Computed values

[r2SCAN+rVV10] rhombohedral Ca2Ni3Au in #166: density of states within about 0.2 eV of the Fermi level = 0.805 states/eV per atom
[PBEsol+D3(BJ)] tetragonal RbNa2BN2 in #139, on the lattice of KNa2BN2: calculated band gap = 2.47 eV
[DFT-r2SCAN] tetragonal LiHg2AlSe4 in #82: mean electron mass = 0.16 electron masses
[r2SCAN+D3(BJ)-ATM] tetragonal TaAsO5 in #85: energy of formation = -2.23 eV per atom